copper mercury tin sulfide (Cu2HgSnS4) [I-42m], Mg dopant on a Hg site, 1-in-4 replacement by DFT-r2SCAN → cell length a 5.572 Å, lattice constant c 10.90 Å, average distance from the dopant site to its 4 nearest neighbors 2.468 Å, change in average atomic volume -0.855 %
InAl2P2Sb [Cm] by DFT-r2SCAN → cell length a 13.60 Å, lattice parameter b 4.130 Å, lattice constant c 5.850 Å, angle β between the conventional lattice vectors a and c 115.0 °
TiMnO4 [P21/c], S substituting for O (next to 1 Mn and 2 Ti), 1 in 24 by DFT-HSE06 → cell length a 5.405 Å, lattice parameter b 4.545 Å, lattice constant c 5.389 Å, average distance from the dopant site to its 3 nearest neighbors 2.208 Å, change in average atomic volume 3.573 %
ZrIr2Ni intermetallic [P4/mmm], Co dopant on a Ni site, 1-in-8 replacement by DFT-r2SCAN → cell length a 3.927 Å, lattice constant c 3.813 Å, average distance from the dopant site to its 12 nearest neighbors 2.744 Å, change in average atomic volume -0.106 %
SrLa3Zn2 intermetallic [P4/mmm] by DFT-r2SCAN → cell length a 3.864 Å, lattice constant c 13.31 Å
lanthanum tin antimonide (La3SnSb2) [Immm] by DFT-r2SCAN → cell length a 4.569 Å, lattice parameter b 6.556 Å, lattice constant c 14.18 Å
Co2Al5 intermetallic [P6_3/mmc], In dopant on an Al site (next to 10 Al and 3 Co), 1-in-20 replacement by DFT-r2SCAN → cell length a 7.682 Å, lattice constant c 7.532 Å, average distance from the dopant site to its 13 nearest neighbors 2.862 Å, change in average atomic volume 1.710 %
Ta2RuNiSn2 intermetallic [I-42d] by DFT-r2SCAN → cell length a 6.082 Å, lattice constant c 12.12 Å
D019 Fe3Ga, Si dopant on a Fe site, 1-in-18 replacement by DFT-r2SCAN → cell length a 5.185 Å, lattice constant c 4.227 Å, average distance from the dopant site to its 12 nearest neighbors 2.580 Å, change in average atomic volume 0.591 %
Ge2Si3C5 [P1], Ga substituting for Ge (next to 1 C), 1 in 8 by DFT-r2SCAN → cell length a 3.051 Å, lattice parameter b 4.510 Å, lattice constant c 8.549 Å, mean distance between the dopant and the closest atom 1.984 Å, change in average atomic volume -0.193 %
titanium vanadium carbide (Ti2V2C3) [C2/m] by DFT-PBEsol → cell length a 9.976 Å, lattice parameter b 3.000 Å, lattice constant c 5.081 Å, ρ_calc 5.254 g/cc, average nearest-neighbor distance ⟨dNN⟩ 2.024 Å, angle β between the conventional lattice vectors a and c 103.7 °
ordered Ga0.2Al0.8As0.6Sb0.4 [I-4m2] by DFT-r2SCAN → cell length a 4.153 Å, lattice constant c 29.43 Å